Computed values

SnSiGe2 [R3m] was studied in DFT-PBEsol, where its formation enthalpy equals 0.1 eV per atom.
TaWMo3P5 [P3m1] (-1.6% biaxial strain in the (10-10) plane) was studied in DFT-PBEsol, where its average DOS within approximately ±0.2 eV of the Fermi level equals 0.399 states/eV per atom, its strain energy E_s equals 11.58 meV per atom and its mean in-plane stress (negative in compression) equals -7.872 GPa.